cubic antiperovskite BiCa3N was studied in DFT (r2SCAN) (remark: without LO-TO splitting), where its ω_max(Γ) equals 306 1/cm.

Within DFT (r2SCAN), orthorhombic Sn3Co2Fe (space group Pmma, no. 51) (remark: has imaginary modes; without LO-TO splitting) is found to have an ω_max(Γ) of 272 1/cm.

Within r²SCAN+U, trigonal NiSrTeO6 (space group P312, no. 149) (at 600 K) is found to have a median group velocity of heat-carrying phonons along the direction of highest thermal conductivity of 2.4 km s⁻¹ and a median heat-carrier lifetime in the most thermally conductive direction of 5.1 ps.

tetragonal ZnBa2N2 (space group I4/mmm, no. 139) was studied in r²SCAN with spin–orbit coupling (remark: The undoped crystal's own electrons and holes change the coefficient by 10 μV/K or more up to 10¹⁸ per cm³ at 600 K and up to 10¹⁹ at 900 K, and the second set's often at heavier doping and lower temperature too. Those values, of which some even have their sign reversed, hang on the gap, and on giving electrons and holes the same relaxation time. r2SCAN usually makes a gap too narrow. HSE06 gives these bands a gap of 1.21 eV), where its σ_aa/τ at zero doping and T = 600 K equals 0.012 ×10¹⁸ per Ω m s, its σ_aa/τ at zero doping and T = 900 K equals 0.22 ×10¹⁸ per Ω m s, its conductivity-to-relaxation-time ratio (undoped, c direction, 600 K) equals 0.017 ×10¹⁸ per Ω m s and its conductivity-to-relaxation-time ratio (undoped, c direction, 900 K) equals 0.32 ×10¹⁸ per Ω m s.